First-principles data

At the ωB97M-V//PBE0-D3(BJ) level, the gas-phase reaction Ti(OMe)4(PMe3) → Ti(OMe)4 + PMe3 (remark: not checked against measurements) shows a ΔH_diss(298 K) of the bond of 34.1 kJ mol⁻¹, a G(products) − G(reactants) at 298 K and 1 bar of -16 kJ mol⁻¹, a G(products) − G(reactants) at 500 K and 1 bar of -49 kJ mol⁻¹ and a G(products) − G(reactants) at 700 K and 1 bar of -82 kJ mol⁻¹.
At the ωB97M(2)//PBE0-D3(BJ) level, the gas-phase reaction Sn(GeH3)Cl3 → SnCl3 + GeH3 shows a ΔH_diss(298 K) of the bond of 264.8 kJ mol⁻¹.
According to ωB97M(2)//PBE0-D3(BJ), the gas-phase reaction AuI → Au + I (remark: not checked against measurements) has a ΔH_diss(298 K) of the bond of 229.6 kJ mol⁻¹.
At the r2SCAN-D4//PBE0-D3(BJ) level, the gas-phase reaction ZnCl(OAc) → ZnCl + OAc (remark: not checked against measurements) shows a ΔH_diss(298 K) of the bond of 390.4 kJ mol⁻¹.